C18H14N2O6 (P-1)
functional: r²SCAN+rVV10
mean Bader atomic volume of carbon: 9.3 Å^3
mean Bader atomic volume of hydrogen: 6.2 Å^3
mean Bader atomic volume of oxygen: 15.3 Å^3
mean Bader atomic volume of nitrogen: 11.9 Å^3

Ta2Mn5AlB2 (tantalum manganese aluminum boride) (P4/mbm)
functional: r2SCAN meta-GGA
intraband plasma frequency: 2.83 eV
square root of the mean-square Fermi velocity: 3.05 ×10⁵ m/s
ρ_0 × λ: 22.0 ×10⁻¹⁶ Ω m²
lowest plasma frequency ω_p: 1.94 eV
highest plasma frequency ω_p in any direction: 4.07 eV
best-axis ρλ: 12.3 ×10⁻¹⁶ Ω m²

La-Pt-Ga-Al compound LaPtGa2Al4 (P4/mmm)
functional: r2SCAN meta-GGA
ΔH_f: -0.8 eV/atom

Ca2InN (calcium indium nitride) (Cmcm)
functional: r2SCAN meta-GGA
unscreened Drude plasma frequency ħω_p: 2.81 eV
lowest of the three principal unscreened plasma energies: 0.53 eV
lowest-energy plasmon: 11.10 eV
solar absorptance at zero transmittance: 52 %
visible light transmittance of a 10 nm film: 41 %
spectral width of the hyperbolic regime: 1.15 eV

SrRhSi (strontium rhodium silicide) (P4/nmm)
functional: r²SCAN+rVV10
stiffness matrix element C11: 141 GPa
stiffness matrix element C12: 52.0 GPa
stiffness matrix element C13: 19.7 GPa
stiffness matrix element C33: 31.1 GPa
stiffness matrix element C44: 23.3 GPa
stiffness matrix element C66: 77.2 GPa

Sr10Cu5W4MoO30 (I4/m)
functional: r²SCAN+U
electric field gradient V_zz at Mo: -3.11 ×10²¹ V/m²
EFG asymmetry parameter η at the Mo site: 0.14
Mo NQCC (absolute value): 1.65 MHz
position of the highest-frequency peak in the molybdenum NQR spectrum: 0.494 MHz

La-Hf-Cu compound LaHfCu (P4/nmm)
functional: r2SCAN meta-GGA
Cu 3d orbital occupancy per atom: 9.6
centre of gravity of the occupied Cu 3d states with respect to the Fermi energy: -3.37 eV

KNiPS4 (P4_2/mnm)
functional: r²SCAN+rVV10
mean Bader atomic volume of potassium: 21.7 Å^3
mean Bader atomic volume of nickel: 15.9 Å^3
mean Bader atomic volume of phosphorus: 10.4 Å^3
mean Bader atomic volume of sulfur: 31.9 Å^3

Sc8CS4 (R-3m)
functional: r2SCAN meta-GGA
reflectivity at 450 nm: 37 %
reflectivity at 550 nm: 47 %
reflectivity at 633 nm: 49 %
reflectivity at 650 nm: 49 %

Mg7(PO4)2(OH)8 (P2_1/c)
functional: r2SCAN meta-GGA
computed direct gap E_g^dir: 5.85 eV

Li2YbGeOS3 (Cm)
functional: r2SCAN meta-GGA
computed direct gap E_g^dir: 0.54 eV
computed band gap including spin-orbit coupling: 0.19 eV

Ba-Ca-Ga compound Ba2CaGa (P4/mmm)
functional: r2SCAN meta-GGA
Ca NQCC (absolute value): 1.16 MHz
position of the highest-frequency peak in the calcium NQR spectrum: 0.249 MHz
electric field gradient V_zz at Ga: -1.88 ×10²¹ V/m²
EFG asymmetry parameter η at the Ga site: 0.00
Ga NQCC (absolute value): 7.77 MHz
position of the highest-frequency peak in the gallium NQR spectrum: 3.88 MHz

Y4AuN3 (P63/mmc)
functional: HSE06 hybrid DFT
computed energy gap: 0.0 eV

Ca2HfTiN4 (calcium hafnium titanium nitride) (P2/m)
functional: r²SCAN shifted to the HSE06 gap
n at 589 nm along the indicatrix axis 30° from the crystallographic c axis: 3.61
refractive index n_b at 589 nm: 3.86
index of refraction at 11° to the a-axis for a wavelength of 589 nm: 3.91

Zn7V3O12(SO4)(OH)3 (P6_3mc)
functional: r2SCAN meta-GGA
B/G: 3.21
longitudinal sound velocity: 5.78 km s⁻¹
shear wave velocity: 2.71 km s⁻¹
average sound velocity: 3.05 km s⁻¹
Debye temperature θ_D: 408 K
minimum lattice thermal conductivity: 1.3 W/m·K

NbRhIrGa (I-4m2)
functional: r2SCAN meta-GGA
reflectivity at 450 nm: 56 %
reflectivity at 550 nm: 53 %
reflectivity at 633 nm: 52 %
reflectivity at 650 nm: 52 %

La-Pt-Ag compound La2PtAg (P2_1/m)
functional: r2SCAN meta-GGA
Ag 4d orbital occupancy per atom: 9.7
centre of gravity of the occupied Ag 4d states with respect to the Fermi energy: -5.28 eV

Y-Mg-Rh-Al compound Y16Mg3Rh4Al (R3m)
functional: r2SCAN meta-GGA
local magnetic moment on Mg: 0.04 μB

Sc5PS4 (Immm)
functional: r2SCAN meta-GGA
bulk modulus B_0: 105 GPa

Yb2Te5O13 (P-1)
functional: r²SCAN+rVV10
hole effective mass at 10° from [101]: 2.1 mₑ
effective hole mass along a direction 18 degrees from the crystallographic b axis: 5.2 mₑ
valence-band hole effective mass at an angle of 24° to the reciprocal axis a*: 8.6 mₑ

K3IBr2 (P-3m1)
functional: r²SCAN+rVV10
ΔH_f: -1.9 eV/atom

YAl8 (I4/mmm)
functional: r2SCAN meta-GGA
Y 4d PDOS at E_F (states/eV/Y atom): 0.60
Al 3p PDOS at E_F (states/eV/Al atom): 0.25

Ag3NbTe2Se2 (Cmm2)
functional: r²SCAN+rVV10 shifted to the HSE06 gap
computed absorption threshold measured from the band-gap energy: 0.55 eV
optical absorption edge at 10 μm⁻¹ (direct transitions only): 2.54 eV
α_dir(589 nm): 0.00 per μm
η_max of an ideal 0.5 μm thick solar cell (direct transitions only): 12.5 %

RbBr2F (P4/mmm)
functional: r²SCAN+rVV10
in-plane electron effective mass m*_ab: 2.5 mₑ
electron m* (∥ c): 0.16 mₑ